Crystal; Symmetry; Case; Theory; Strain enthalpy at 1.4% shear strain [meV per atom]; Strain enthalpy at 3.5% shear strain [meV per atom]; Strain enthalpy at 7% shear strain [meV per atom]; Strain enthalpy at 10.5% shear strain [meV per atom]; Strain enthalpy at 14% shear strain [meV per atom]; Strain enthalpy at 17.5% shear strain [meV per atom]
GaSb; F-43m; under a constant hydrostatic pressure of 4 GPa, in shear on (111) along [11-2], other stresses relaxed, stress and strain counted from the hydrostatic state; DFT-r2SCAN; 0.5; 3.0; 11.5; 24.7; 41.8; 61.7
cubic BAs; No. 216; relaxed shear on the (111) plane in the [112̄] direction at a fixed hydrostatic pressure of −2 GPa, stress and strain measured from equilibrium at that pressure; DFT-r2SCAN; 1.0; 6.2; 24.3; 52.9; 90.7; 135.8